| Crystal | System | Method | Remark | Barrier for the same area of wall without the defect [eV] |
|---|---|---|---|---|
| O_N at the 180° (10-10) domain wall in wurtzite AlN | zigzag IDB*, +2% biaxial strain perpendicular to c, q = +1, 93 Å² of wall per defect, moving wall constrained to stay flat | LDA on r²SCAN+rVV10 geometries | not checked against measurements | 2.367 |